* two layers of pseudomorphic Pd on Mo(110): r2SCAN+rVV10 (remark: the added element's arrangement is assumed) d-band center position of Pd in the first atomic layer, with EF as zero -1.67 eV